When the band of the bend of CH bonded to two C and Ru (mixed with the Si-O stretch of OH bonded to Ru and Si; the 5th highest in wavenumber of 5 such; 7 modes per cell) at the reacting site before the step O-Ru(C5H5)* + HCOOH → O-Ru(O2CH)* + CpH (earlier: RuCp2 binds at O-H and loses Cp as CpH) on hydroxylated (101) face of α-cristobalite SiO2 with 4.9 OH nm⁻² present as single silanols (1.6 nm² cell) is calculated with r2SCAN+rVV10 (remark: such values missed their lab check in r2SCAN+rVV10), the harmonic vibrational frequency of the band's lowest mode is 818 cm⁻¹ and the position of the band's highest-lying mode in the harmonic approximation is 903 cm⁻¹.